Computed values

With rev-vdW-DF2, we obtain for ordered ZnSe0.5Te0.5 (No. 160) an electron effective mass m* of 0.07 m_0.
Calculations on ordered W0.5Mo0.5S1.5Te0.5 (No. 156) (+2% biaxial strain in the (0001) plane) with PBE+D3(BJ) (remark: doubtful: the gap is so narrow that the bands may be inverted) yield an electron effective mass m* of 0.41 m_0.
Calculations on Mg2HgS2Se (No. 8) with LDA yield an electron effective mass m* of 0.18 m_0.
Calculations on ordered Cd0.25Hg0.25Zn0.5S (No. 156) (+3% biaxial strain in the (0001) plane, other dimensions held) with r2SCAN yield an electron effective mass m* of 0.13 m_0.
Calculations on BeHg3Zn2Te6 (No. 8) with GLLB-SC yield an electron effective mass m* of 0.04 m_0.
With r2SCAN, we obtain for scandia (Sc2O3) (No. 33) (remark: doubtful) an electron effective mass m* of 7.29 m_0.
With PBE, we obtain for Sr2MgB2Se6 (No. 12) an electron effective mass m* of 0.60 m_0.
With PBEsol, we obtain for KMgNiO6I (No. 149) an electron effective mass m* of 0.75 m_0.
With PBEsol, we obtain for Pb2SnTiO6 (No. 25) an electron effective mass m* of 0.60 m_0.
Calculations on ordered Sn0.5Si0.5C (No. 156) with PBEsol yield an electron effective mass m* of 0.39 m_0.
With r2SCAN, we obtain for thortveitite-type zinc pyrovanadate (-3.6% uniaxial strain along [100]) an electron effective mass m* of 1.49 m_0.
With revPBE+D3(BJ), we obtain for Si3CO8 (Cmmm) an electron effective mass m* of 0.53 m_0.
Calculations on InAlO3 (No. 161) (+0.5% biaxial strain in the (10-10) plane) with LDA yield an electron effective mass m* of 0.27 m_0.
Calculations on Zn2CdGa2GeO8 (No. 8) (-1.5% uniaxial strain along [010], other dimensions held) with PBE yield an electron effective mass m* of 0.17 m_0.
Calculations on a freestanding sheet of gallium telluride (GaTe) (+6% uniaxial strain in its plane, at right angles to a shortest lattice vector) with r2SCAN yield an electron effective mass m* of 0.27 m_0.
With PBEsol, we obtain for Ba3ZrSn2O9 (No. 123) an electron effective mass m* of 0.25 m_0.